silver cadmium antimonide (Ag10CdSb) (C2/m, monoclinic), (001) slab by r2SCAN -> workfunction 4.3 eV
BAs:Be (N_Be = 10^18.55 cm⁻³, T_growth = 900 °C, anion share = 1) by HSE (25% exact exchange, 33% in cubic BN) defect energies in mass action (remark: in holes, at the solubility limit) -> log₁₀(doping limit/cm⁻³) 18.97